Computed values

* Ni3Cu5 [P4mm]: BLYP DOS within ~0.2 eV of E_F 0.892 states/eV per atom
* rhombohedral SnSSe [R3m], lattice fixed to that of WSSe: optB86b-vdW DOS within ~0.2 eV of E_F 0.458 states/eV per atom
* rhombohedral VTe2 [R3m], P = 0.5 GPa: HSE06+D3(BJ) DOS within ~0.2 eV of E_F 0.121 states/eV per atom, spin polarisation of the electronic states near the Fermi level 54.44 %, maximum local spin moment 1.451 μB
* AlBiS [Cmc21]: vdW-DF2 DOS within ~0.2 eV of E_F 0.140 states/eV per atom
* tetragonal SmSnO [P4/nmm]: HSE06 DOS within ~0.2 eV of E_F 0.210 states/eV per atom, spin polarisation of the electronic states near the Fermi level 11.33 %, maximum local spin moment 4.934 μB
* hexagonal PuNi5 [P6/mmm], biaxially strained by +1% in the (0001) plane: LDA DOS within ~0.2 eV of E_F 2.402 states/eV per atom, spin polarisation of the electronic states near the Fermi level 79.44 %, maximum local spin moment 4.368 μB, strain energy E_s 2.717 meV/atom, half-trace of the in-plane stress tensor (compression negative) 3.333 GPa
* Co2C [Pnnm]: v2-sregTM DOS within ~0.2 eV of E_F 0.922 states/eV per atom
* tetragonal Tl2Sc2As2O [I4/mmm]: r2SCAN+rVV10 DOS within ~0.2 eV of E_F 0.115 states/eV per atom
* tetragonal MgPd5Sn [P4/mmm]: LAK DOS within ~0.2 eV of E_F 0.494 states/eV per atom
* B20 CrGe, P = 9 GPa: TASK DOS within ~0.2 eV of E_F 0.536 states/eV per atom, spin polarisation of the electronic states near the Fermi level -22.34 %, maximum local spin moment 2.043 μB
* orthorhombic Mo2IrCo2Pt3 [Pmm2]: optB86b-vdW DOS within ~0.2 eV of E_F 1.081 states/eV per atom, spin polarisation of the electronic states near the Fermi level -11.41 %, maximum local spin moment 1.608 μB
* orthorhombic RuPdNi2B2 [Fmm2], biaxially strained by -1.6% in the (010) plane: OFR2 (remark: doubtful: the average over energy may be far from the value at the Fermi level itself, and can even change the other way) DOS within ~0.2 eV of E_F 0.460 states/eV per atom